{"compound": "ordered Al0.5Ga0.5P", "space_group": "#115", "system": "-2.25% uniaxial strain along [110]", "method": "GGA-PBE", "lowest zone-center optical phonon frequency (negative if imaginary) [1/cm]": 120.9}
{"compound": "NbMoC2", "space_group": "#123", "method": "PET-MAD-S 1.6 (machine-learned potential)", "lowest zone-center optical phonon frequency (negative if imaginary) [1/cm]": -150.2}